{"formula": "LaTi2Rh2", "sg": "I4/mmm", "case": "(100) slab, 8.5 Å thin film", "xc": "PBEsol", "work function [eV]": 3.7}
{"formula": "Sc3Ni2Ga", "sg": "P4/mmm", "xc": "LDA", "density of states within about 0.2 eV of the Fermi level [states/eV per atom]": 0.677}
{"formula": "Y3Te2Se", "sg": "I4/mmm", "case": "(001) slab, 9.1 Å thin film", "xc": "PBEsol", "remark": "doubtful", "work function [eV]": 3.1}
{"formula": "Sc3Pd2Zn7", "sg": "C2/m", "xc": "SOGGA", "density of states within about 0.4 eV of the Fermi level [states/eV per atom]": 0.761}